With r2SCAN+rVV10, we obtain for the etch step (*O)ZrF3 + HF(g) → *OH + ZrF4(g) (HF breaking the last Zr-O back bond; once the site has reacted with 2 HF; Zr in place of the reacting Si atom; the site also has a dative bond to *OH) on α-cristobalite SiO$_2$(101) at a single-silanol coverage of 4.9 groups/nm² (periodic slab with a lateral area of 1.63 nm²) a r(O–H) (newly formed bond, product) of 0.96 Å.